Task: estimate the r2SCAN+rVV10 result for AlCl3/CoSi2(111), clean surface, Si-Co-Si trilayer termination (coverage 0.91 per nm², intact) (remark: not checked against measurements).
Answer: adsorption energy relative to ½ Al2Cl6 -1.10 eV

Task: estimate the r²SCAN result for Ge dangling bond back-bonded to two Ge and one O near the HfO2/Ge(001) interface (0.4 Å into the Ge from interface 2, the lower (001) face of Ge against HfO2, total charge +1, reaction: Ge-H + H on an anion → bare Ge + H2) (remark: one path at one site in one model; not checked against measurements).
Answer: energy of the reaction's starting structure, taking an isolated uncharged dangling bond plus free H2 plus a hole at the germanium valence-band top as zero -1.81 eV and transition-state energy relative to the isolated neutral dangling bond, gas-phase H2 and a hole at the Ge valence-band maximum 1.21 eV

Q: What does TASK on r2SCAN geometries give for F-43m InP containing 3.1×10²⁰ cm⁻³ of Te_P defects (1.56% of P sites) (periodic array of neutral dopants, at the undoped r2SCAN+rVV10 lattice, no spin-orbit coupling) (remark: not checked against measurements)?
A: The electron Fermi energy (E_F − E_c) from the unperturbed host band structure at the same carrier concentration is 0.641 eV and the N(E_F) of the undoped host with rigid bands filled to the same electron concentration is 2.7e+21 per eV per cm³.

Task: estimate the DD-r2SCAN result for C_N-B_Al in aluminum nitride (AlN) (in its lowest form at each charge) (remark: not checked against measurements).
Answer: relaxation volume for q = +2, E_F at the VBM -0.6 Å3, relaxation volume (charge state +2, electron reservoir at the CBM) 13.5 Å3, ∂E^f/∂ε_biax, (001) plane, tensile ε > 0, q = +2, E_F = VBM 288 meV/%, minimum ∂E_form/∂ε over orientations, uniaxial tension along [100] with lateral relaxation, charge state +2, Fermi level at E_v 70 meV/% and strain coefficient of the formation energy (tension positive) for uniaxial loading along [100] with free lateral relaxation, most positive over orientations, charge +2, Fermi level at E_V 168 meV/%

Q: What does RPBE//r2SCAN+rVV10 give for the reaction RuCp2 → C10H9Ru* + H* (by C-H scission, with the H going to the surface's N; RuCp2 = bis(cyclopentadienyl)ruthenium) on bare TiN(100) (1.16 nm² cell) (remark: r2SCAN+rVV10 missed its lab check on barriers)?
A: The transition-state energy relative to the adsorbed state is 1.35 eV and the saddle-point energy relative to the isolated reactants is 1.68 eV.

Task: estimate the r²SCAN result for an O atom (bonded to 4 In; 2.94 Å from the defect) at an O vacancy holding one H (charge -1; as H on metal; the missing O was bonded to 4 In; nearest metals In at 1.7 Å, In at 1.9 Å, In at 2.2 Å, In at 3.1 Å and In at 3.7 Å) in amorphous In-Ga-Zn oxide (In:Ga:Zn = 10:1:1) (remark: not checked against measurements; a learned potential made the glass; it may ionize in a larger cell; metals trap two of the electrons, and in HSE06 such forms are almost never as stable as charge +1; without the cell's charged background, about 0.2 eV higher per unit of positive charge; with the core hole its sign may differ).
Answer: initial-state O 1s core-level binding energy shift relative to the O average in the defect-free film 0.24 eV and change in the atom's initial-state O 1s binding energy on introducing the defect 0.08 eV

Q: What does r2SCAN+rVV10//rev-vdW-DF2 give for NH3 adsorbed on Rh(111) precovered with 1.9 acac per nm² (1.57 nm² cell, acac: acetylacetonate) (remark: the same calculation in rev-vdW-DF2 missed its lab check on clean surfaces; the slab's lower magnetic state isn't used; the clean surface's cell may differ in width)?
A: The adsorption energy penalty vs. the clean surface (positive = weaker binding) is -0.14 eV.

Task: estimate the r²SCAN result for interstitial La in amorphous Al2SiO5 (charge +3, mean over cells' lowest sites) (remark: a learned potential made the glass).
Answer: Bader partial charge of lanthanum 2.25 e and total magnetic moment 0 Bohr magnetons

Q: What does HSE give for S on Ge's site in zinc-blende GeSi (F-43m) (with the pure elements as reservoirs) (remark: not checked against measurements)?
A: The formation energy with the Fermi level at midgap is 1.73 eV, the favoured charge state with the Fermi energy at the middle of the band gap is 1 e, the E_f(q = +2, E_F = E_VBM) is 0.80 eV, the E_f(q = +1, E_F = E_VBM) is 1.19 eV and the E_f(q = 0, E_F = E_VBM) is 1.94 eV.

Task: estimate the HSE06 (partly with r2SCAN force constants) + T-matrix and Boltzmann transport result for interstitial Si in zinc-blende AlAs (F-43m) (charge +2, no free-carrier scattering, 1e20 defects/cm³) (remark: the same calculation in r2SCAN missed its lab check on dopants that give free carriers; the defect's scattering is probably a little low).
Answer: LTC at room temperature with the defect modelled as massless and altering only the interatomic force constants 29.3 W/m-K

Q: What does PBE0-D3(BJ)/SMD//B3LYP-D4 give for Si–O bond scission in Si(OSiH3)2F-OSiH3, a molecular model of SiO2, via acidic hydrolysis with H3O⁺ in water (3 further explicit waters, etchant at 1 mol/L, associative path) (remark: this method missed its lab check; probably too high, as the hydronium must stay beside the bond)?
A: The Gibbs free energy of association of the separated reactants into the reactant complex at 25 °C is 36.7 kJ mol⁻¹, the ΔG‡(TS1) vs. separated reactants (Si–O formation, 25 °C) is 79.3 kJ mol⁻¹, the Gibbs free energy change for forming the intermediate adduct from the separated reactants at 25 °C is 76.8 kJ mol⁻¹, the relative Gibbs energy of TS2 at 25 °C (Si-O cleavage and 2 H transfers, separated reactants set to zero) is 105.6 kJ mol⁻¹ and the Gibbs free energy of the product complex relative to the separated reactants at 25 °C is 47.2 kJ mol⁻¹.

Q: What does scalar-relativistic r2SCAN give for the isolated neutral C–K diatomic system (lowest electronic state found, spin-unrestricted)?
A: The ⟨S²⟩ value at R = 0.35 Å is 0.75, the ⟨S²⟩ value at R = 0.4 Å is 0.75, the ⟨S²⟩ value at R = 0.45 Å is 0.75, the ⟨S²⟩ value at R = 0.5 Å is 0.75, the ⟨S²⟩ value at R = 0.6 Å is 0.76 and the ⟨S²⟩ value at R = 0.7 Å is 0.75.